First-principles data

crystal, symmetry, theory, electron effective mass [electron masses]
CdBa₂Se₃, "Pnma, #62", "r2SCAN+rVV10, without spin-orbit coupling, over all directions", 0.28
YZnAsO, P4/nmm, "r2SCAN, without spin-orbit coupling, over all directions", 0.57